First-principles data

V3GaC2 (P63/mmc); r2SCAN; shear modulus 152 GPa; Young's modulus 370 GPa
Zr2WN2 (I4/mmm); r2SCAN; volume 12.9 Å³ per atom
chromium(III) oxyhydroxide (CrO(OH)) (Pmn2_1); HSE06, on the structure from r²SCAN+U, of the electrons alone, at long wavelengths; birefringence 0.013; refractive index 2.118; vs expt.: CrO(OH) (R-3m): refractive index = 1.975 (at 589 nm, least principal value)
CdGa4Bi4S (R3m); r²SCAN+rVV10, with independent particles; film's extinction coefficient k at 193 nm 2.10; film's refractive index n at 193 nm 0.96; thickness for an optical density of 3 at 193 nm 54 nm
LiBe2GaSe4 (I-42m); r²SCAN+rVV10; volume 19.6 Å³ per atom
W2Re6B (P-3m1); r2SCAN; magnetic moment 0.00 μB per atom
BN (Imm2); a learned potential, Reuss's bound at 300 K, on a structure that the potential relaxed and DFT didn't; Reuss bulk modulus at 300 K by a learned potential 122.3 GPa; vs expt.: BN (4-coordinate): bulk modulus = 369 GPa
SrCu2Ga8 (I4/mmm); r2SCAN; density 6.47 g/cm³; energy above competing phases 19 meV/atom; cohesive energy 3.19 eV/atom; states at Fermi level 0.29 per eV per atom
NaGeTaO5 (C2/c); HSE06; calculated band gap 5.16 eV
BiMnGeO5 (Pbam); r²SCAN+U; largest atomic moment 3.31 μB; magnetisation 0.00 T; lead of parallel spins over the best other order -49 meV per magnetic atom
NiMo(BO3)2 (R-3); r²SCAN+U; formation energy -2.21 eV per atom
Cu5TaO6 (P-1); r²SCAN+U; shear modulus 36 GPa; Young's modulus 98 GPa
GaSbTe (Pnma), temperature: 600, bands: hse06, carriers: electrons, doping: 19; phonons at Γ and the response to a field (r²SCAN); static permittivity, as AMSET was given it 14.4; polar phonon's effective energy 22 meV
CuSi2O5 (Pnma), temperature: 300; HSE06; share of the heat-carrying phonons' scattering that is by four-phonon collisions at 300 K by the Boltzmann equation in HSE06 27.8 %; free path beyond which half of the heat is carried at 300 K by the Boltzmann equation in HSE06 5.3 nm
Na2AgCu3O6 (C2/m); r²SCAN+U; shear modulus 28 GPa; Young's modulus 75 GPa
Hf2SiN4 (Fd-3m), temperature: 300; Boltzmann equation in PET-MAD, on a structure that the potential relaxed and DFT didn't; share of the lattice thermal conductivity that is tunnelling between modes at 300 K by the Boltzmann equation in a learned potential 2.09 %; share of the heat-carrying phonons' scattering that is by four-phonon collisions at 300 K by the Boltzmann equation in a learned potential 7.0 %; free path beyond which half of the heat is carried at 300 K by the Boltzmann equation in a learned potential 110.8 nm; lattice thermal conductivity along a at 300 K by the Boltzmann equation in a learned potential 24.32 W/(m K); lattice thermal conductivity along b at 300 K by the Boltzmann equation in a learned potential 24.32 W/(m K); lattice thermal conductivity along c at 300 K by the Boltzmann equation in a learned potential 24.32 W/(m K)